{"formula": "h-BN", "sg": "P63/mmc", "case": "Fe on B's site, with the pure elements as reservoirs", "xc": "r2SCAN+rVV10 with HSE06 band edges", "remark": "not converged with the cell's size; not checked against measurements", "midgap formation energy [eV]": 5.92, "thermodynamically stable charge state at EF = E_VBM + Eg/2 [e]": 0.00}
{"formula": "2H-WSe2", "case": "Ge_W center, chemical potentials referenced to the elemental phases", "xc": "rev-vdW-DF2 with HSE06 band edges", "remark": "not checked against measurements", "midgap formation energy [eV]": 3.91, "thermodynamically stable charge state at EF = E_VBM + Eg/2 [e]": -1}
{"formula": "rhombohedral BaTiO3", "sg": "R3m", "case": "Sr on Ba's site, with the pure elements as reservoirs", "xc": "r2SCAN with HSE06 band edges", "remark": "not checked against measurements", "midgap formation energy [eV]": -0.11, "thermodynamically stable charge state at EF = E_VBM + Eg/2 [e]": 0.00}
{"formula": "HfO2", "sg": "Pca21", "case": "B on O's site, on the 4a site with 3 Hf + 1 O neighbours at a mean 2.21 Å, with the pure elements as reservoirs", "xc": "r2SCAN with HSE06 band edges", "remark": "an unsure finite-size correction; not checked against measurements", "midgap formation energy [eV]": 6.41, "thermodynamically stable charge state at EF = E_VBM + Eg/2 [e]": 5}
{"formula": "A-La2O3", "case": "Zn_La center, chemical potentials referenced to the elemental phases", "xc": "r2SCAN with HSE06 band edges", "remark": "not checked against measurements", "midgap formation energy [eV]": 5.84, "thermodynamically stable charge state at EF = E_VBM + Eg/2 [e]": -1}
{"formula": "GaAl7N8", "sg": "Cm", "case": "Co_i center, ordered structure, atoms exchanged with the bulk elements", "xc": "HSE", "remark": "a lower state may be missing; a hybrid suits this metal reservoir poorly; not checked against measurements", "midgap formation energy [eV]": 4.09, "thermodynamically stable charge state at EF = E_VBM + Eg/2 [e]": 1, "charge-state +3 formation energy (EF at the VB maximum) [eV]": 0.02, "charge-state +2 formation energy (EF at the VB maximum) [eV]": 0.18, "charge-state +1 formation energy (EF at the VB maximum) [eV]": 1.47, "charge-state 0 formation energy (EF at the VB maximum) [eV]": 5.60}
{"formula": "cubic Y2O3", "case": "Al_Y center, substitutional 8a site bonded to 6 O, mean bond length at the site 2.28 Å, atoms exchanged with the pure elemental phases", "xc": "rev-vdW-DF2 with HSE06 band edges", "remark": "not checked against measurements", "midgap formation energy [eV]": 2.97, "thermodynamically stable charge state at EF = E_VBM + Eg/2 [e]": 0.00}
{"formula": "ScAl7N8", "sg": "Cm", "case": "Sb on Al's site, an ordered alloy, on the 2a site with 4 N neighbours at a mean 1.91 Å, with the pure elements as reservoirs", "xc": "HSE", "remark": "not checked against measurements", "midgap formation energy [eV]": 5.90, "thermodynamically stable charge state at EF = E_VBM + Eg/2 [e]": 2, "charge-state +2 formation energy (EF at the VB maximum) [eV]": 0.52, "charge-state 0 formation energy (EF at the VB maximum) [eV]": 6.51, "charge-state -1 formation energy (EF at the VB maximum) [eV]": 10.79, "charge-state -2 formation energy (EF at the VB maximum) [eV]": 15.14}
{"formula": "HfZrO4", "sg": "P21", "case": "As_O center, ordered alloy, Wyckoff position 2a, neighbors: 2 Zr + 1 Hf + 1 O, mean distance 2.21 Å, elemental reservoirs", "xc": "rev-vdW-DF2 with HSE06 band edges", "remark": "not checked against measurements", "midgap formation energy [eV]": 8.74, "thermodynamically stable charge state at EF = E_VBM + Eg/2 [e]": 1}
{"formula": "α-Si3N4", "case": "Hf_Si center, 6c Wyckoff site, 4 N neighbors at an average of 1.74 Å, chemical potentials referenced to the elemental phases (Δμi = 0)", "xc": "rev-vdW-DF2 with HSE06 band edges", "remark": "not converged with the cell's size; not checked against measurements", "midgap formation energy [eV]": 0.55, "thermodynamically stable charge state at EF = E_VBM + Eg/2 [e]": 0.00}
{"formula": "ferroelectric LiTaO3", "sg": "R3c", "case": "Ru_Li center, chemical potentials referenced to the elemental phases", "xc": "rev-vdW-DF2 with HSE06 band edges", "remark": "not checked against measurements", "midgap formation energy [eV]": 3.72, "thermodynamically stable charge state at EF = E_VBM + Eg/2 [e]": 2}
{"formula": "ZrO2", "sg": "Pca21", "case": "C on O's site, on the 4a site with 3 Zr + 1 O neighbours at a mean 2.23 Å, with the pure elements as reservoirs", "xc": "rev-vdW-DF2 with HSE06 band edges", "remark": "not checked against measurements", "midgap formation energy [eV]": 8.42, "thermodynamically stable charge state at EF = E_VBM + Eg/2 [e]": 2}
{"formula": "cubic Sc2O3", "sg": "Ia-3", "case": "Y on Sc's site, on the 24d site with 6 O neighbours at a mean 2.12 Å, with the pure elements as reservoirs", "xc": "rev-vdW-DF2 with HSE06 band edges", "remark": "not checked against measurements", "midgap formation energy [eV]": 0.30, "thermodynamically stable charge state at EF = E_VBM + Eg/2 [e]": 0.00}
{"formula": "zinc blende GeSi", "case": "Cr_i center, chemical potentials referenced to the elemental phases", "xc": "HSE", "remark": "a lower state may be missing; a hybrid suits this metal reservoir poorly; not checked against measurements", "midgap formation energy [eV]": 1.70, "thermodynamically stable charge state at EF = E_VBM + Eg/2 [e]": 1, "charge-state +1 formation energy (EF at the VB maximum) [eV]": 1.16, "charge-state 0 formation energy (EF at the VB maximum) [eV]": 2.22}
{"formula": "zinc blende InAs", "case": "Pb_In center, chemical potentials referenced to the elemental phases", "xc": "HSE", "remark": "not checked against measurements", "midgap formation energy [eV]": 0.81, "thermodynamically stable charge state at EF = E_VBM + Eg/2 [e]": 1, "charge-state +1 formation energy (EF at the VB maximum) [eV]": 0.60}
{"formula": "zinc blende InSb", "sg": "F-43m", "case": "Ga_In center, chemical potentials referenced to the elemental phases", "xc": "rev-vdW-DF2 with HSE06 band edges", "remark": "an unsure finite-size correction; not checked against measurements", "midgap formation energy [eV]": -0.14, "thermodynamically stable charge state at EF = E_VBM + Eg/2 [e]": 0.00}
{"formula": "2H-MoSe2", "case": "Zn_Mo center, chemical potentials referenced to the elemental phases", "xc": "HSE", "remark": "a hybrid suits this metal reservoir poorly; not checked against measurements", "midgap formation energy [eV]": 4.18, "thermodynamically stable charge state at EF = E_VBM + Eg/2 [e]": -1, "charge-state 0 formation energy (EF at the VB maximum) [eV]": 4.78, "charge-state -1 formation energy (EF at the VB maximum) [eV]": 4.89, "charge-state -2 formation energy (EF at the VB maximum) [eV]": 5.99}
{"formula": "In4AsP3", "sg": "P-43m", "case": "C_i center, ordered structure, atoms exchanged with the bulk elements", "xc": "HSE", "remark": "a lower state may be missing; not checked against measurements", "midgap formation energy [eV]": 4.55, "thermodynamically stable charge state at EF = E_VBM + Eg/2 [e]": 0.00, "charge-state +2 formation energy (EF at the VB maximum) [eV]": 3.74, "charge-state +1 formation energy (EF at the VB maximum) [eV]": 4.00, "charge-state 0 formation energy (EF at the VB maximum) [eV]": 4.55}
{"formula": "3C-SiC", "sg": "F-43m", "case": "As on C's site, with the pure elements as reservoirs", "xc": "HSE", "remark": "not checked against measurements", "midgap formation energy [eV]": 2.55, "thermodynamically stable charge state at EF = E_VBM + Eg/2 [e]": 1, "charge-state +1 formation energy (EF at the VB maximum) [eV]": 1.44}
{"formula": "cubic BAs", "sg": "F-43m", "case": "interstitial H, with the pure elements as reservoirs", "xc": "r2SCAN with HSE06 band edges", "remark": "not checked against measurements", "midgap formation energy [eV]": 2.36, "thermodynamically stable charge state at EF = E_VBM + Eg/2 [e]": 0.00}
{"formula": "α-Ga2O3", "sg": "R-3c", "case": "Ag_Ga center, chemical potentials referenced to the elemental phases", "xc": "HSE", "remark": "not checked against measurements", "midgap formation energy [eV]": 6.76, "thermodynamically stable charge state at EF = E_VBM + Eg/2 [e]": 0.00, "charge-state +2 formation energy (EF at the VB maximum) [eV]": 4.64, "charge-state +1 formation energy (EF at the VB maximum) [eV]": 5.52, "charge-state 0 formation energy (EF at the VB maximum) [eV]": 6.76, "charge-state -1 formation energy (EF at the VB maximum) [eV]": 9.17}
{"formula": "cubic diamond (C)", "case": "Ge_C center, chemical potentials referenced to the elemental phases", "xc": "r2SCAN with HSE06 band edges", "remark": "not converged with the cell's size; not checked against measurements", "midgap formation energy [eV]": 6.83, "thermodynamically stable charge state at EF = E_VBM + Eg/2 [e]": 0.00}
{"formula": "zinc blende InP", "sg": "F-43m", "case": "Bi_In center, chemical potentials referenced to the elemental phases", "xc": "rev-vdW-DF2 with HSE06 band edges", "remark": "not checked against measurements", "midgap formation energy [eV]": 1.81, "thermodynamically stable charge state at EF = E_VBM + Eg/2 [e]": 0.00}
{"formula": "zinc-blende CdS", "sg": "F-43m", "case": "Fe on Cd's site, with the pure elements as reservoirs", "xc": "HSE", "remark": "a hybrid suits this metal reservoir poorly; not checked against measurements", "midgap formation energy [eV]": -0.08, "thermodynamically stable charge state at EF = E_VBM + Eg/2 [e]": 0.00, "charge-state +1 formation energy (EF at the VB maximum) [eV]": -0.82, "charge-state 0 formation energy (EF at the VB maximum) [eV]": -0.08}
{"formula": "GeSi3", "sg": "P-4m2", "case": "Ni_i center, ordered structure, atoms exchanged with the bulk elements", "xc": "rev-vdW-DF2 with HSE06 band edges", "remark": "a lower state may be missing; not checked against measurements", "midgap formation energy [eV]": 0.87, "thermodynamically stable charge state at EF = E_VBM + Eg/2 [e]": 0.00}
{"formula": "sinoite (Si2ON2)", "case": "Fe_Si center, chemical potentials referenced to the elemental phases", "xc": "rev-vdW-DF2 with HSE06 band edges", "remark": "not checked against measurements", "midgap formation energy [eV]": 4.21, "thermodynamically stable charge state at EF = E_VBM + Eg/2 [e]": -1}
{"formula": "HfSiO4", "sg": "I41/amd", "case": "Ta on Hf's site, with the pure elements as reservoirs", "xc": "r2SCAN with HSE06 band edges", "remark": "not checked against measurements", "midgap formation energy [eV]": 2.72, "thermodynamically stable charge state at EF = E_VBM + Eg/2 [e]": 1}
{"formula": "rhombohedral AlF3", "case": "Mg_Al center, chemical potentials referenced to the elemental phases", "xc": "rev-vdW-DF2 with HSE06 band edges", "remark": "not checked against measurements", "midgap formation energy [eV]": 1.68, "thermodynamically stable charge state at EF = E_VBM + Eg/2 [e]": -1}
{"formula": "zinc blende GaAs", "sg": "F-43m", "case": "Ta_i center, chemical potentials referenced to the elemental phases", "xc": "HSE", "remark": "a lower state may be missing; a hybrid suits this metal reservoir poorly; not checked against measurements", "midgap formation energy [eV]": 3.75, "thermodynamically stable charge state at EF = E_VBM + Eg/2 [e]": 2, "charge-state +2 formation energy (EF at the VB maximum) [eV]": 2.39, "charge-state +1 formation energy (EF at the VB maximum) [eV]": 3.29, "charge-state 0 formation energy (EF at the VB maximum) [eV]": 4.57}
{"formula": "wurtzite GaN", "sg": "P63mc", "case": "P_Ga center, chemical potentials referenced to the elemental phases", "xc": "rev-vdW-DF2 with HSE06 band edges", "remark": "not checked against measurements", "midgap formation energy [eV]": 0.27, "thermodynamically stable charge state at EF = E_VBM + Eg/2 [e]": 2}
{"formula": "alpha-quartz GeO2", "sg": "P3121", "case": "Fe_Ge center, chemical potentials referenced to the elemental phases", "xc": "r2SCAN with HSE06 band edges", "remark": "not checked against measurements", "midgap formation energy [eV]": 2.26, "thermodynamically stable charge state at EF = E_VBM + Eg/2 [e]": 0.00}
{"formula": "wurtzite ZnO", "sg": "P63mc", "case": "Au on Zn's site, with the pure elements as reservoirs", "xc": "HSE", "remark": "not checked against measurements", "midgap formation energy [eV]": 5.46, "thermodynamically stable charge state at EF = E_VBM + Eg/2 [e]": 0.00, "charge-state +1 formation energy (EF at the VB maximum) [eV]": 4.86, "charge-state 0 formation energy (EF at the VB maximum) [eV]": 5.46, "charge-state -1 formation energy (EF at the VB maximum) [eV]": 7.00}